Simulation summary

compound, symmetry, method, computed smallest direct gap [eV]
ordered W0.5Mo0.5O3, P4mm, PBEsol0, 1.863